Calculated properties

At the HSE06+SOC level, the GaSb0.1875As0.8125/Ga0.5In0.5P heterojunction grown on GaAs(001) shows a conduction band offset (Ga0.5In0.5P relative to GaSb0.1875As0.8125) of 0.187 eV, a valence band offset (GaSb0.1875As0.8125 relative to Ga0.5In0.5P) of 0.763 eV, a theoretical bandgap of GaSb0.1875As0.8125 of 0.989 eV and a theoretical bandgap of Ga0.5In0.5P of 1.940 eV.
According to HSE06+SOC, the Al0.25In0.75P/Al0.6875Ga0.3125As0.3125P0.6875 heterojunction grown on GaAs(001) has a conduction band offset (Al0.6875Ga0.3125As0.3125P0.6875 relative to Al0.25In0.75P) of -0.227 eV, a valence band offset (Al0.25In0.75P relative to Al0.6875Ga0.3125As0.3125P0.6875) of 0.070 eV, a theoretical bandgap of Al0.25In0.75P of 2.002 eV and a theoretical bandgap of Al0.6875Ga0.3125As0.3125P0.6875 of 1.846 eV.